Simulation summary

r2SCAN+rVV10 predicts that an isolated W impurity in platinum telluride Pt2Te3 (R-3m) (remark: it replaces Pt) has an enthalpy of solution at saturation of 2.11 eV and a change in volume on solute incorporation of 2.1 Å³ per solute atom.
r2SCAN gives an isolated Cu impurity in intermetallic CaAu3Ga (Pa-3) (remark: it replaces Ga) an enthalpy of solution at saturation of 0.15 eV and a change in volume on solute incorporation of 1.5 Å³ per solute atom.
r2SCAN predicts that an isolated Cu impurity in AlTa4C3 MAX phase (remark: it replaces Al) has an enthalpy of solution at saturation of 0.53 eV and a change in volume on solute incorporation of -2.1 Å³ per solute atom.
r2SCAN gives a dilute Al solute in L10 CoPt (P4/mmm) (remark: it replaces Co) an enthalpy of solution at saturation of 0.28 eV and a change in volume on solute incorporation of 3.2 Å³ per solute atom.
r2SCAN predicts that an isolated Te impurity in scandium hafnium nitride ScHf4N5 (I4/m) (remark: it replaces N) has an enthalpy of solution at saturation of 7.73 eV and a change in volume on solute incorporation of 23.5 Å³ per solute atom.
r2SCAN gives an isolated Se impurity in TiS (titanium(II) sulfide) (P-6m2) (remark: it replaces S) an enthalpy of solution at saturation of 0.17 eV and a change in volume on solute incorporation of 4.6 Å³ per solute atom.
r2SCAN predicts that a dilute Au solute in TiFeP (Pnma) (remark: it replaces P) has an enthalpy of solution at saturation of 1.61 eV and a change in volume on solute incorporation of 12.4 Å³ per solute atom.
r2SCAN predicts that dilute N_O in rutile iridium dioxide has an enthalpy of solution at saturation of 0.50 eV and a change in volume on solute incorporation of -0.1 Å³ per solute atom.
r2SCAN predicts that an isolated Si impurity in lautite (CuAsS) (remark: it replaces As) has an enthalpy of solution at saturation of 1.19 eV and a change in volume on solute incorporation of -4.6 Å³ per solute atom.
r2SCAN predicts that an isolated As impurity in hafnium copper silicide Hf3Cu4Si2 (P-62m) (remark: it replaces Si) has an enthalpy of solution at saturation of 0.18 eV and a change in volume on solute incorporation of 1.8 Å³ per solute atom.
r2SCAN predicts that a dilute Ta solute on Ti's site in rock-salt TiN (Fm-3m) has an enthalpy of solution at saturation of 0.48 eV and a change in volume on solute incorporation of 2.7 Å³ per solute atom.
r2SCAN gives an isolated Sb impurity in intermetallic ZrCu4Ag (F-43m) (remark: it replaces Ag) an enthalpy of solution at saturation of 0.71 eV and a change in volume on solute incorporation of 4.8 Å³ per solute atom.
r2SCAN predicts that an isolated Si impurity in intermetallic WFe2 (P63/mmc) (remark: it replaces Fe) has an enthalpy of solution at saturation of -0.48 eV and a change in volume on solute incorporation of -2.6 Å³ per solute atom.
r2SCAN predicts that an isolated Al impurity in lanthanum vanadium nitride La3V2N6 (I4/mmm) (remark: it replaces V) has an enthalpy of solution at saturation of 0.52 eV and a change in volume on solute incorporation of 0.7 Å³ per solute atom.
r2SCAN gives an isolated Cr impurity in calcium zinc germanide CaZnGe (P63/mmc) (remark: it replaces Zn) an enthalpy of solution at saturation of 0.76 eV, a change in volume on solute incorporation of 5.6 Å³ per solute atom and a solute magnetic moment of 3.5 μ_B.
r2SCAN gives an isolated La impurity in barium nickel arsenide BaNi9As5 (P63/mmc) (remark: it replaces Ba) an enthalpy of solution at saturation of -0.32 eV and a change in volume on solute incorporation of -5.1 Å³ per solute atom.
r2SCAN predicts that a dilute Sn solute in L12 Ni3Pt (Pm-3m) (remark: it replaces Pt) has an enthalpy of solution at saturation of 0.59 eV and a change in volume on solute incorporation of 4.1 Å³ per solute atom.
r2SCAN predicts that an isolated Pt impurity in intermetallic YNi2Al3 (P6/mmm) (remark: it replaces Ni) has an enthalpy of solution at saturation of 0.31 eV and a change in volume on solute incorporation of 6.5 Å³ per solute atom.
r2SCAN predicts that an isolated Al impurity in strontium copper oxide Sr2Cu2O5 (Pbam) (remark: it replaces Cu) has an enthalpy of solution at saturation of 0.45 eV and a change in volume on solute incorporation of 2.1 Å³ per solute atom.
r2SCAN+rVV10 gives an isolated Mn impurity in intermetallic Y5In2Bi2 (Cmce) (remark: it replaces In) an enthalpy of solution at saturation of 0.48 eV, a change in volume on solute incorporation of -6.1 Å³ per solute atom and a solute magnetic moment of -3.9 μ_B.
r2SCAN+rVV10 predicts that an isolated Si impurity in terbium antimonide Tb4Sb3 (I-43d) (remark: it replaces Sb) has an enthalpy of solution at saturation of 0.15 eV and a change in volume on solute incorporation of -7.5 Å³ per solute atom.
r2SCAN predicts that a dilute Al solute in ScPd2Ga (Fm-3m) (remark: it replaces Ga) has an enthalpy of solution at saturation of -0.01 eV and a change in volume on solute incorporation of 0.3 Å³ per solute atom.
r2SCAN predicts that an isolated Al impurity in intermetallic ScMn6Sn6 (P6/mmm) (remark: it replaces Sn) has an enthalpy of solution at saturation of 0.31 eV and a change in volume on solute incorporation of -7.5 Å³ per solute atom.
r2SCAN predicts that a dilute Cu solute in CaPd2P2 (I4/mmm) (remark: it replaces Pd) has an enthalpy of solution at saturation of 0.04 eV and a change in volume on solute incorporation of -2.6 Å³ per solute atom.